| Compound | Symmetry | Case | Method | Remark | Result |
|---|---|---|---|---|---|
| GeMgV | P4/nmm | - | r2SCAN + SOC | - | magnetic anisotropy constant K 0.0074 MJ/m³; E_MCA 0.0023 meV per magnetic atom |
| BCa2Ir2 | Immm | 193Ir Mössbauer spectrum | DFT (r2SCAN) | - | quadrupolar splitting for Ir 5.42 mm/s; Vzz at the Ir nucleus 30.7 ×10²¹ V/m²; η of the EFG at Ir 0.96 |
| cubic BP(111)B/wurtz-stannite AgCd2GaS4(110) interface | - | - | r2SCAN+rVV10 | - | work of separation 0.69 J/m^2; shortest interatomic distance across the interface 1.75 angstrom; interface dipole (ID) -0.15 eV |
| AmAuBr6 | C2/m | - | r2SCAN+rVV10 shifted to the HSE06 gap | - | absorption coefficient at 589 nm from direct transitions 6.3 per μm |
| GaHfIrRh | I-4m2 | - | DFT (r2SCAN) | - | Vzz at the Hf nucleus -4.08 ×10²¹ V/m²; modulus of the hafnium nuclear quadrupole coupling e²Qq/h 332 MHz; Hf NQR frequency ν_NQR (highest line) 71.2 MHz |
| zircon-type O4SiZr | - | La_Zr–La_Zr center | hybrid DFT (HSE06) | - | E_bind ((La_Zr-La_Zr)× formed from La_Zr× + La_Zr×, positive = bound) 0.41 eV; E_bind ((La_Zr-La_Zr)′′ formed from La_Zr′ + La_Zr′, positive = bound) -0.26 eV |
| glassy Si4N2O5 | - | point defect Ni_i | hybrid DFT (HSE06) | this method missed its lab check in oxides; a learned potential made the glass; HSE06 spreads holes too much in silica | site-to-site standard deviation of the vertical transition level (+1 → 0) relative to the valence band maximum 0.47 eV |
| NiSe4V | P2/m | - | r2SCAN + SOC | - | orbital magnetic moment of nickel with spins along [−0.47 0 1] 0.023 μ_B; orbital magnetic moment of vanadium with spins along [−0.47 0 1] -0.029 μ_B; orbital magnetic moment of nickel with spins along [1 0 0.64] 0.014 μ_B; orbital magnetic moment of vanadium with spins along [1 0 0.64] -0.028 μ_B |
| HfNiSn half-Heusler | - | - | MS2 | - | computed lowest direct bandgap 1.12 eV |
| Al8CrZn2 | C2/m | - | r2SCAN + SOC | - | orbital magnetic moment of chromium with spins along [0.23 0 1] -0.008 μ_B; Cr orbital magnetic moment (spin quantization axis along b) -0.008 μ_B |
| Fe2PdPt | Cmmm | - | DFT (r2SCAN) | - | Vzz at the Pt nucleus -7.08 ×10²¹ V/m²; η of the EFG at Pt 0.82 |
| AlInO6Zn3 | R3m | - | r2SCAN + SOC | - | ni at 900 K 7.8e+14 cm⁻³ |